Compound	Space group	System	Functional	Remark	Surface energy [J/m²]
Pt8Ge	I4/mmm	(100) surface, 8.3 Å film	r²SCAN+SOC	doubtful: it includes the strain energy of another functional's geometry	1.60
Cd2Dy	P6/mmm	(11-20) surface, 9.9 Å film	DFT (PBEsol)	-	1.06